Task: estimate the PBE result for TiTcP [Pnma].
Answer: formation energy -0.92 eV/atom

Task: estimate the r2SCAN result for La2GaAl2Sn [Imm2].
Answer: magnetic moment 0.00 μB/atom

Q: What does HSE06 give for SrHfAs$_{2}$ [R$\bar{3}$m]?
A: The theoretical band gap is 0.00 eV.

Q: What does optB86b-vdW give for cotunnite-type PbBr2 [Pnma]?
A: The magnetic moment is 0.00 μB/atom.

Task: estimate the r2SCAN result for Sc$_{2}$NH [P3m1].
Answer: magnetic moment 0.17 μB/atom

Q: What does HSE06 give for Ac3AlS6 [Cmc21]?
A: The theoretical band gap is 3.38 eV.

Q: What does r²SCAN fit to orders, mean field give for Lu$_{2}$FeN$_{3}$ [Immm] (transition: Néel)?
A: The mean-field Néel temperature by the fit to orders is 1093 K.

Task: estimate the r²SCAN+rVV10 result for Cs3Tl5 [C2/c].
Answer: theoretical band gap 0.00 eV

Q: What does r2SCAN give for BaCu$_{2}$S$_{2}$ [P$\bar{3}$m1]?
A: The share of the other modes' expansion at 300 K that stiffening modes cancel, by r2SCAN is 0.0 %.

Task: estimate the HSE06 result for lead zirconate titanate 50/50 [P4mm].
Answer: theoretical least direct gap 3.76 eV, density 7.84 g/cm³ and energy above competing phases 46 meV/atom

Q: What does LDA give for Zr$_{3}$Pt [Pm$\bar{3}$n]?
A: The theoretical band gap is 0.00 eV.

Q: What does HSE06 give for GaAlW2O8 [Cm]?
A: The theoretical band gap is 2.24 eV.

Q: What does r2SCAN give for bismuth(III) chloride [P6$_{3}$/m]?
A: The electron effective mass is 0.80 m_e.

Task: estimate the PBEsol, of the electrons alone result for lanthanum oxide bromide [P4/nmm].
Answer: refractive index 2.215 and birefringence 0.053
When LaOBr (tetragonal, P4/nmm) is measured, the refractive index is 2 (Tb- or Tm-doped phosphor).

Q: What does r2SCAN give for Ba$_{2}$HfZrO$_{6}$ [Fm$\bar{3}$m]?
A: The magnetic moment is 0.00 μB/atom.

Task: estimate the GW (G0W0 from r²SCAN) result for SnAsBr [P$\bar{3}$m1] (start: r²SCAN).
Answer: theoretical band gap 1.78 eV

Task: estimate the PBEsol, at 300 K with vibrations result for NdSbTe [P4/nmm].
Answer: volume at 300 K with vibrations by PBEsol 29.13 Å³ per atom

Task: estimate the r²SCAN+rVV10 result for ArBiCl3 [R3m].
Answer: density 3.73 g/cm³ and cohesive energy 2.23 eV/atom

Q: What does PBEsol, quasi-harmonic to first order give for LaRe$_{2}$Si$_{2}$ [Imma]?
A: The mean linear thermal expansion from 300 to 1000 K by PBEsol is 6.6 10⁻⁶/K, the mean linear thermal expansion at 300 K by PBEsol is 6.1 10⁻⁶/K and the mean Grüneisen parameter at 300 K by PBEsol is 1.29.

Task: estimate the r²SCAN+rVV10 result for SrCa$_{2}$I$_{6}$ [P$\bar{3}$1m] (temperature: 300).
Answer: share of the heat-carrying phonons' scattering that is by four-phonon collisions at 300 K by the Boltzmann equation in r2SCAN 22 % and free path beyond which half of the heat is carried at 300 K by the Boltzmann equation in r2SCAN 3.6 nm

Task: estimate the r²SCAN+rVV10 result for LaThBeSi$_{3}$ [Fmmm].
Answer: volume 20.0 Å³/atom

Q: What does r2SCAN give for a neutral O vacancy defect (VO) in BNT [R3]?
A: The energy of a vacancy of the most electronegative element is 4.71 eV and the change of the net moment by a vacancy is 0.00 μB.

Q: What does r2SCAN give for Pt$_{4}$BeZn$_{2}$ [P4/mmm]?
A: The volume is 14.0 Å³/atom.

Q: What does r2SCAN give for Li$_{3}$BaHg$_{2}$ [P6/mmm]?
A: The volume is 24.9 Å³/atom.

Q: What does r2SCAN give for CsGaO$_{2}$ [P$\bar{6}$2c]?
A: The magnetic moment is 0.00 μB/atom.

Task: estimate the r2SCAN result for Nb3N4 [Pm-3m].
Answer: least plasma energy over polarisations 7.07 eV, share of sunlight that a flat surface absorbs 37 % and transmittance of daylight through a film 200 nm thick 0.0 %

Task: estimate the r2SCAN result for ScAl$_{2}$Si$_{2}$ [P$\bar{3}$m1].
Answer: density 2.79 g/cm³, energy above competing phases 60 meV/atom, cohesive energy 4.43 eV/atom and states at Fermi level 0.34 per eV per atom

Q: What does r2SCAN give for CdThN$_{2}$ [R$\bar{3}$m]?
A: The volume is 19.6 Å³/atom.

Q: What does PBE0 give for Cs$_{14}$Zr$_{7}$AsF$_{39}$ [P3]?
A: The density is 4.17 g/cm³.

Q: What does r2SCAN give for RbAu(SeO4)2 [C2/m]?
A: The electronic permittivity by r2SCAN is 3.43.

Q: What does r2SCAN give for VO$_{2}$(ClO$_{2}$) [P1]?
A: The electronic permittivity is 4.60.

Q: What does r2SCAN give for Nd$_{3}$GaO$_{6}$ [Cmc2$_{1}$] (remark: 4f moments left out)?
A: The magnetic moment is 0.00 μB/atom.